Calculated properties

With r²SCAN+D3(BJ), we obtain for the neutral K vacancy (V<sub>K</sub>) (14-fold site) in tetragonal K<sub>5</sub>PtAuO<sub>2</sub> (P4/mmm) (36-atom supercell, elemental reference states) a formation energy E<sub>f</sub> of 1.38 eV.